SevenNet-0 (machine-learned potential) run on NiFeMn (space group Imm2, No. 44) (remark: without LO-TO splitting) finished: highest phonon wavenumber at q = 0 (without LO–TO splitting) = 224 cm⁻¹